| Formula | Space group | System | Method | Remark | Anisotropic ¹⁸⁷Re hyperfine constant b (A∥ = a + 2b) [MHz] |
|---|---|---|---|---|---|
| wurtzite zinc oxide | P6<sub>3</sub>mc, #186 | rhenium dopant on a zinc site, charge +2, spin 3/2, about Cs symmetry, nucleus: Re with 5 O at 1.92 to 2.09 Å, part of the defect and with the most spin | PBEsol on HSE06 geometries | transition-metal guests' couplings missed their lab check; another electronic state than HSE06's; the orbital term is left out, and may be large | -15.5 |